{"compound": "gaseous ClCO", "system": "name: chloroformyl radical", "method": "ωB97M-V//ωB97X-D3(BJ)", "Cl 3p share of the extra electron's orbital in the fragmented anion [%]": 95, "root-mean-square radius of the extra electron's orbital in the fragmented anion [Å]": 1.3}
{"compound": "the aqueous cleavage of the Si-Ge bond of Si(OSiH3)2(GeH3)-GeH3 (a cluster model of SiGe under its native oxide) by OH⁻", "system": "3 further explicit waters, etchant at 1 mol/L, associative path", "method": "ωB97M-V/SMD//B3LYP-D4", "remark": "this method missed its lab check; ωB97M-V's barriers for Ge and SiGe are far above those from measured etch rates", "gas-phase electronic part of the Gibbs energy barrier at 25 °C [kJ/mol]": -88.4, "continuum solvation part of the Gibbs energy barrier at 25 °C [kJ/mol]": 59.1, "zero-point part of the Gibbs energy barrier at 25 °C [kJ/mol]": 4.2, "thermal enthalpy part of the Gibbs energy barrier at 25 °C [kJ/mol]": -3.5, "entropic (-TΔS) part of the Gibbs energy barrier at 25 °C [kJ/mol]": 64.9}
{"compound": "bare W(110) versus methylated amorphous SiO₂ (a model of SiOCH), with 2.8 Si-CH₃ and 1.4 OH per nm²", "system": "initial uptake of bis(ethylcyclopentadienyl)ruthenium after the inhibitor aniline (100 Pa; a layer with a one-molecule gap in each cell wherever it stays), under 10 Pa of precursor", "method": "transition-state theory on r2SCAN+rVV10 (no better than guessing on published processes)", "remark": "this method missed its lab check on sticking probabilities; first steps on ideal surfaces, not a film's selectivity; one patch of a glass that a learned potential made; the slab may have a lower form; this approach missed its lab check on selectivity; uptake on SiOCH is rough; uptake on W(110) may be too high", "log10 of the uptake rate on W(110) over that on SiOCH (250 °C)": 18.6, "log10 of the uptake rate on W(110) over that on SiOCH (350 °C)": 15.6}
{"compound": "vapor-phase Fe(CO)₂(NO)₂ splitting into neutral Fe(CO)₂(NO) and NO fragments", "method": "ωB97M-V//ωB97X-D3(BJ)", "remark": "not checked against measurements; spin-contaminated", "bond dissociation energy at 0 K [eV]": 1.57}
{"compound": "tetragonal Ti₂CN", "space_group": "I4₁/amd", "system": "W diffusing by the vacancy mechanism, ordered compound, not a random alloy, X_Ti–V_Ti pair (X = migrating atom)", "method": "r2SCAN", "remark": "not checked against measurements; activation energies built on it missed their lab check", "migration barrier (along [100]) [eV]": 4.85, "upper bound on the migration barrier (in all three dimensions) [eV]": 5.44, "top of the highest hop in which the guest moves (above the lowest guest-vacancy pair) [eV]": 4.85}
{"compound": "polar o-phase (Pca21) ZrO₂ (011) film with 8 layers of metal ions and vacuum on both sides", "system": "P ∥ c, 4 H₂O(ads) per face, 38 Å² cell", "method": "r2SCAN+rVV10", "remark": "not checked against measurements", "mean bond length of OH bound to 3 cations (at the polarization's positive face) [Å]": 2.27, "mean Bader charge of OH bound to 3 cations (at the polarization's positive face) [e]": -0.70, "mean Bader charge of H2O bound to no cations (at the polarization's positive face) [e]": 0.00, "mean bond length of H2O bound to 1 cation (at the polarization's positive face) [Å]": 2.36, "mean Bader charge of H2O bound to 1 cation (at the polarization's positive face) [e]": 0.00}
{"compound": "hydroxylated α-Al2O3(0001), with 15.3 bridging OH per nm²", "system": "C atom (in CH3Al; bonded to 3 H and Al) of the adsorbed product of the step O-H* + O-AlMe2* → (O)2AlMe* + CH4 (earlier: AlMe3 monomer binds at O-H and loses Me as CH4), coverage 0.73 per nm²", "method": "HSE06 ΔSCF on r2SCAN+rVV10 geometries", "remark": "its lab check passed, but had no case like this; the product may have lower forms", "core-level C 1s binding energy (from the vacuum level of the adsorbate-free surface, calibrated to one measured line) [eV]": 288.16}
{"compound": "reaction CHOH(a) → COH(a) + H(a) on PtSi(011), Si termination, b < a < c axis convention", "method": "harmonic transition-state theory on r2SCAN+rVV10//rev-vdW-DF2", "remark": "the same calculation in rev-vdW-DF2 missed its lab check on barriers; the surface itself rearranges", "log10 of the backward rate constant in s⁻¹ (300 °C, per site at unit coverages)": 2.0}
{"compound": "aniline adsorbed on bare rutile TiO2(110)", "system": "intact molecule, surface coverage 0.87 nm^-2", "method": "r2SCAN+rVV10", "remark": "depends on the slab's thickness", "adsorption energy (negative if bound) [eV]": -1.77}
{"compound": "gaseous ZrCl3(O2CH)", "system": "name: trichloro(formato)zirconium", "method": "ωB97M-V//ωB97X-D3(BJ)", "Zr 4d share of the extra electron's orbital in the relaxed anion [%]": 72, "Cl 3p share of the extra electron's orbital in the relaxed anion [%]": 10, "C 2p share of the extra electron's orbital in the relaxed anion [%]": 5, "Zr 5s share of the extra electron's orbital in the relaxed anion [%]": 5, "share of the extra electron's orbital in the relaxed anion that lies outside the free atoms' occupied shells [%]": 8, "root-mean-square radius of the extra electron's orbital in the relaxed anion [Å]": 1.7}
{"compound": "erbium-doped HfO₂ in the polar Pca2_1 phase, Er on 18.8% of cation sites with compensating V_O on 4.69% of O sites", "system": "cell and ions relaxed to zero stress, single Hf₂₆Er₆O₆₁ SQS cell", "method": "r2SCAN+rVV10", "remark": "the polar phase is strongly distorted", "mean Born effective charge of Er [e]": 3.92, "mean Born effective charge of Hf [e]": 5.12, "mean Born effective charge of O [e]": -2.57}
{"compound": "a free-standing (101) film of 8 cation layers cut from polar orthorhombic (Pca21) Hf0.5Zr0.5O2", "system": "polar axis c, Hf and Zr in alternate planes, with 1 × (O replaced by NH) on each face per 37 Å² cell", "method": "HSE06 on r2SCAN+rVV10 geometries", "remark": "not checked against measurements; sensitive to the arrangement of H", "vacuum level at the polarization's positive face minus that at its negative face [eV]": -1.69, "change in ionisation energy from the bare film (from the bulk band edge, mean of both faces) [eV]": -0.49}
{"compound": "gaseous SnH3(NMe2)", "system": "name: (dimethylamido)trihydridotin", "method": "ωB97M-V//ωB97X-D3(BJ)", "change in the cation's energy on relaxing from the neutral's geometry [eV]": -0.61}
{"compound": "two H at a single O vacancy site in amorphous In Ga oxide with In and Ga in the atomic ratio 1:5", "system": "averaged over sites", "method": "DD-PBE0", "remark": "a learned potential made the glass; not checked against measurements", "reaction energy per H of filling the vacancy from H2 gas (negative if favourable) (charge 0 when empty and 0 when filled, Fermi level at the conduction band minimum) [eV]": 0.03, "reaction energy per H of filling the vacancy from H2 gas (negative if favourable) (charge +2 when empty and 0 when filled, Fermi level at the conduction band minimum) [eV]": -0.80}
{"compound": "Mo3Si", "space_group": "Pm-3n", "system": "interstitial F, most stable site, F next to 1 Si and 3 Mo", "method": "r2SCAN", "remark": "rough, from a coarse k-mesh", "relaxation volume [Å³]": 11.5}
{"compound": "2H-MoS2", "space_group": "P63/mmc", "system": "Sb on Mo's site, with the pure elements as reservoirs", "method": "HSE06", "remark": "a hybrid suits this metal reservoir poorly; not checked against measurements", "formation energy with Fermi level in mid gap [eV]": 5.37, "most stable charge with Fermi level in mid gap [e]": -1, "formation energy with Fermi level at valence band top (charge 0) [eV]": 5.87, "formation energy with Fermi level at valence band top (charge -1) [eV]": 6.09}
{"compound": "amorphous In-Ga-Zn oxide (In:Ga:Zn = 4:2:3)", "system": "O atom (neighbours Zn at 1.91 Å (which has 4 O), Zn at 1.92 Å (4 O), Zn at 2.01 Å (4 O), Zn at 2.02 Å (5 O); 2.46 Å from the defect) at interstitial H (charge 0; as H on metal; nearest metals Zn at 1.8 Å, In at 2.0 Å, Zn at 3.1 Å, In at 3.1 Å and Zn at 3.1 Å)", "method": "r2SCAN", "remark": "a learned potential made the glass; the structure isn't a minimum in HSE06; this form is never the stable one in HSE06", "net s spin on the atom (in its PAW sphere) [electrons]": 0.003, "net p spin on the atom (in its PAW sphere) [electrons]": 0.077}
{"compound": "dissociative attachment of a free electron to HOI (gas phase, products IO⁻ and H)", "method": "B2GP-PLYP-D3(BJ)//ωB97X-D3(BJ)", "remark": "not checked against measurements", "thermochemical threshold energy at 0 K [eV]": 1.72}
{"compound": "bare rutile SnO2(110)", "system": "ordered monolayer of the phosphonic acid C18H39O3P (R-PO(OH)2 → RPO3H* + H*, R = octadecyl, H* on a surface anion), 4.66 molecules per nm², 2 per cell", "method": "rev-vdW-DF2", "remark": "not checked against measurements; sensitive to the slab's thickness; not every molecule is bonded to the surface; protons moved, so the layer isn't quite the equation's product", "reaction energy per molecule (from the uncoated surface and the gas, negative if favourable) [eV]": -3.99, "reaction energy per area (from the uncoated surface and the gas, negative if favourable) [eV/nm²]": -18.6}
{"compound": "tetragonal molybdenum nitride (Mo₂N)", "space_group": "I4₁/amd", "system": "random substitution of molybdenum by silicon, defect-to-lattice-site ratio 12.0:100, corresponding to 18% of the molybdenum positions", "method": "PBEsol", "remark": "the perfect host distorts too; even the perfect host changes shape in PBEsol, so it may not keep this structure; a cell changed shape, which a film might not allow", "shortest distance from Si to the nearest Si [Å]": 2.37, "shortest distance from Si to the nearest N [Å]": 1.78, "shortest distance from Si to the nearest Mo [Å]": 2.41, "shortest distance from N to the nearest N [Å]": 2.40, "shortest distance from N to the nearest Mo [Å]": 1.96, "shortest distance from Mo to the nearest Mo [Å]": 2.51}
{"compound": "amorphous HfO₂ surface with an OH density of 6.7 nm⁻²", "system": "reaction O-H* + Hf(MeCp)2Me(OMe) → O-Hf(MeCp)2(OMe)* + CH4 (Hf(MeCp)2Me(OMe) = methoxo(methyl)bis(methylcyclopentadienyl)hafnium) at a full inhibitor layer of butylphosphonic acid (bound by BuPO3H2 + OH* → PC4H10O3* + H2O; 3.3 per nm²), less one molecule per cell,, A = 1.19 nm² per cell", "method": "optB88-vdW//r2SCAN+rVV10", "remark": "not checked against measurements; a product has no bond to the surface, and might desorb; a surface atom is drawn up, over an unknown barrier; one patch of a glass that a learned potential made; the separated products may be too high", "reaction energy (from the separated reactants to the separated products) [eV]": -2.17}
{"compound": "W (110), bare", "system": "reaction Hf(OtBu)4 → C16H35HfO4* + H* (by C-H scission; Hf(OtBu)4 = tetrakis(tert-butoxo)hafnium) at a full inhibitor layer of butylphosphonic acid (bound by BuPO3H2 → PC4H10O3* + ½ H2; 5.4 per nm²), less one molecule per cell,, in-plane cell area 1.48 nm², pressure of the gas 10 Pa", "method": "transition-state theory on optB88-vdW//r2SCAN+rVV10", "remark": "not checked against measurements; from a constrained structure, not a true saddle; the final products' energy is unknown; the reference layer relaxed to a lower form; with estimated vibrations", "log10 of the net rate per site in s⁻¹, ignoring competing reactions (150 °C)": -50.0, "log10 of the net rate per site in s⁻¹, ignoring competing reactions (250 °C)": -41.9, "log10 of the net rate per site in s⁻¹, ignoring competing reactions (350 °C)": -36.3}
{"compound": "the aqueous cleavage of the Si-Ge bond of SiH(GeH3)F-GeH3 (a cluster model of SiGe) by F⁻", "system": "3 further explicit waters, etchant at 1 mol/L, an alternative to the lowest path found, associative path", "method": "ωB97M-V/SMD//B3LYP-D4", "remark": "this method missed its lab check; rough, as a constrained structure stands in for a saddle; ωB97M-V's barriers for Ge and SiGe are far above those from measured etch rates", "Gibbs energy barrier at 25 °C (largest rise from the reactants or any minimum reached first) [kJ/mol]": 42.7}
{"compound": "the transition state of the gas-phase ligand exchange ZrF4 + SiH2Cl2 → ZrClF3 + SiH2ClF", "system": "singlet path", "method": "ωB97X-D3(BJ)", "Si-F distance (forming bond) [Å]": 1.80, "Si-F Mayer bond order (forming bond)": 0.61}
{"compound": "dissociation of adsorbed SiO into adsorbed O and adsorbed Si on the Si-terminated NiSi₂(111) surface", "method": "harmonic transition-state theory on RPBE//rev-vdW-DF2", "log10 of the forward rate constant in s⁻¹ (200 °C)": -3.1, "log10 of the forward rate constant in s⁻¹ (300 °C)": -0.2, "log10 of the forward rate constant in s⁻¹ (400 °C)": 1.8, "log10 of the backward rate constant in s⁻¹ (300 °C, per site at unit coverages)": 6.7, "log10 of the reaction probability per collision from the gas (300 °C)": 0.0}
{"compound": "MoPt2", "space_group": "Immm", "system": "r2SCAN structure, axes a < b < c", "method": "r2SCAN with spin–orbit coupling + Boltzmann transport with a constant mean free path", "remark": "the same calculation in r2SCAN missed its lab check; the lattice has imaginary phonons at 295 K in one or more functionals; so anisotropic that a polycrystal's value can lie far from the mean", "ordinary weak-field Hall coefficient at 295 K (negative if electron-like) (field along a) [×10⁻¹⁰ m³/C]": 1.52, "ordinary weak-field Hall coefficient at 295 K (negative if electron-like) (field along b) [×10⁻¹⁰ m³/C]": 0.625, "ordinary weak-field Hall coefficient at 295 K (negative if electron-like) (field along c) [×10⁻¹⁰ m³/C]": 1.26, "ordinary weak-field Hall coefficient at 295 K (negative if electron-like) (averaged over directions) [×10⁻¹⁰ m³/C]": 1.14}
{"compound": "neutral K atom interacting with a neutral Y atom in vacuum", "system": "most stable electronic state found within the spin-unrestricted approach", "method": "scalar-relativistic r2SCAN", "expectation value of S² (0.6 Å apart)": 2.00, "expectation value of S² (0.7 Å apart)": 2.00, "expectation value of S² (0.8 Å apart)": 2.01, "expectation value of S² (0.9 Å apart)": 2.01, "expectation value of S² (1 Å apart)": 2.00, "expectation value of S² (1.1 Å apart)": 6.01}
{"compound": "Ta(NH₂)Br₃* → Ta(NH)Br₃* + H* on the N-terminated ε-TaN(101̄1) surface", "method": "r2SCAN+rVV10//rev-vdW-DF2", "remark": "the same calculation in rev-vdW-DF2 missed its lab check", "activation barrier from the adsorbed reactant [eV]": 1.09}
{"compound": "gaseous AsH2(OH)", "system": "name: hydroxyarsine", "method": "ωB97X-D3(BJ)", "As-H distance (center to ligand) [Å]": 1.529, "As-O distance [Å]": 1.794, "H-As-H angle [degrees]": 91, "H-As-O angle [degrees]": 99}
{"compound": "L12 ScGa3", "space_group": "Pm-3m", "system": "r2SCAN structure", "method": "LAK + Boltzmann transport with a constant mean free path", "remark": "not checked against measurements", "transverse orbital magnetoresistance Δρ/ρ (averaged over three axes, with field times mean free path at 100 T nm) [%]": 1.2, "transverse orbital magnetoresistance Δρ/ρ (averaged over three axes, with field times mean free path at 1000 T nm) [%]": 31, "longitudinal orbital magnetoresistance Δρ/ρ (averaged over three axes, with field times mean free path at 100 T nm) [%]": 0.84, "longitudinal orbital magnetoresistance Δρ/ρ (averaged over three axes, with field times mean free path at 1000 T nm) [%]": 15}
{"compound": "gaseous SiF3(O2CH)⁺", "system": "doublet, cation of: trifluoro(formato)silane", "method": "ωB97X-D3(BJ)", "zero-point energy [eV]": 0.893, "lowest harmonic wavenumber [cm-1]": 35, "highest harmonic wavenumber [cm-1]": 3007}
{"compound": "aqueous cleavage of the Si-O bond of Si(OSiH3)F2-OSiH3 (a cluster model of SiO2) by water (helped by NH4⁺)", "system": "3 added explicit waters, c(etchant) = 1 mol/L, along the associative path", "method": "ωB97M-V/SMD//B3LYP-D4", "remark": "this method missed its lab check", "electronic energy of the reactant complex relative to the separated reactants [kJ/mol]": -31.6, "electronic energy of the first transition state relative to the separated reactants (Si-O forms) [kJ/mol]": -25.2, "electronic energy of the first intermediate relative to the separated reactants (adduct) [kJ/mol]": -35.9, "electronic energy of the second transition state relative to the separated reactants (H transfer) [kJ/mol]": -23.3, "electronic energy of the second intermediate relative to the separated reactants (adduct) [kJ/mol]": -40.5, "electronic energy of the third transition state relative to the separated reactants (H transfer) [kJ/mol]": -22.6}